Simulation summary

LiGaMo$_{2}$O$_{8}$ [No. 2], (010) in-plane biaxial strain of -1.2%
functional: PBEsol
computed smallest direct gap: 3.312 eV

3R-MoSe$_{2}$, (0001) in-plane biaxial strain of +1%
functional: LDA
computed smallest direct gap: 1.487 eV
observed: unstrained MoSe2 (P63/mmc): smallest direct gap 1.57 eV (300 K, A exciton transition energy, exciton binding not added)